First-principles data

Task: estimate the r²SCAN+rVV10 result for the etch step (*O)3Si(CH3) + HF(g) + NH3(g) → (*O)2SiF(CH3) + *OH + NH3(g) (HF breaking the Si-O back bond, with NH3 as the proton's relay) on amorphous SiO₂ surface bearing 4.1 Si-CH₃ groups per square nanometer (reacting Si initially has nearest neighbors O at 1.62, 1.64 and 1.67 Å and C at 1.85 Å and loses its bond to the one at 1.62 Å, 1.45 nm² cell) (remark: one patch of a glass that a learned potential made; one site of one small amorphous model).
Answer: highest occupied level of the slab (before the step, relative to vacuum) -7.25 eV and lowest unoccupied level of the slab (before the step, relative to vacuum) -1.11 eV

Q: What does transition-state theory on HSE06-D3(BJ)//r²SCAN+rVV10 with a ωB97M-V cluster correction give for the reaction SnCl4(g) + H* → SnCl3* + HCl(g) (exchange with a surface group; the two bonds swap partners) at a surface Ge atom on H-covered Ge(111) (1.25 nm² cell) (remark: not checked against measurements; a lower path may exist)?
A: The log10 of the rate of crossing the barrier in s⁻¹ (from the gas at 1 Torr, per free site, 300 °C) is -10.2, the log10 of the rate of crossing the barrier in s⁻¹ (from the gas at 1 Torr, per free site, 400 °C) is -8.3, the log10 of the rate of crossing the barrier in s⁻¹ (from the gas at 1 Torr, per free site, 500 °C) is -6.9, the log10 of the rate constant of crossing the barrier in s⁻¹ (from the adsorbed state, 300 °C) is -2.7, the log10 of the rate constant of crossing the barrier in s⁻¹ (from the adsorbed state, 400 °C) is -0.3 and the log10 of the rate constant of crossing the barrier in s⁻¹ (from the adsorbed state, 500 °C) is 1.4.